Simulation summary

crystal, symmetry, functional, ε_∞ (r2SCAN)
Ge2Si, P42/ncm, "r2SCAN, on the structure from r2SCANh", 13.17